Calculated properties

Within r2SCAN, Mg3Ir2Si (Fd-3m) is found to have a mean atoms-in-molecules (AIM) charge on Mg of 1.54 e, a mean atoms-in-molecules (AIM) charge on Ir of -2.64 e and a mean atoms-in-molecules (AIM) charge on Si of 0.66 e.

Within r2SCAN, Cu₂ZrTeSe₂ (C2/m, No. 12) is found to have a number of 3d electrons per copper atom in filled states of 9.7, a mean energy of the filled copper 3d states measured from the valence band edge of -2.61 eV, a number of 4d electrons per zirconium atom in filled states of 2.9, a mean energy of the filled zirconium 4d states measured from the valence band edge of -3.08 eV, a number of 5s electrons per tellurium atom in filled states of 1.8 and a mean energy of the filled tellurium 5s states measured from the valence band edge of -11.32 eV.

C11H15ClN2O2 (P21/m) was studied in r2SCAN+rVV10 shifted to the HSE06 gap, where its refractive index at 589 nm for light polarized along b equals 1.57, its refractive index at 589 nm in a direction 39° from the a axis equals 2.04 and its n (λ = 589 nm, E at 27° to c) equals 2.18.

Within r2SCAN, Cu₂Au₅In (I4/mmm, No. 139) is found to have a reflectivity at 450 nm of 55 %, a reflectivity at 550 nm of 56 %, a reflectivity at 633 nm of 77 % and a reflectivity at 650 nm of 79 %.

Li₄Hg (I4/m, No. 87) was studied in r2SCAN, where its ε_1 at 633 nm equals -14 and its imaginary part of the dielectric function at 633 nm equals 5.0.

Cs₄Au₃ (I4̄3d, No. 220) was studied in r2SCAN, where its partial DOS of Au 5d states at E_F per eV and Au atom equals 0.014.

Within r2SCAN+rVV10, C₁₀H₈Cl₂CuN₂ (C2/c, No. 15) is found to have a V_zz(N) of -5.67 ×10²¹ V/m², a quadrupole asymmetry parameter for nitrogen of 0.06, a magnitude of the N quadrupole coupling constant of 2.80 MHz, a highest ν_NQR(N) of 2.15 MHz, a V_zz(Cu) of -9.42 ×10²¹ V/m² and a quadrupole asymmetry parameter for copper of 0.01.

WNiPt₂ (Pmmm, No. 47) was studied in r2SCAN, where its bulk elastic modulus equals 291 GPa.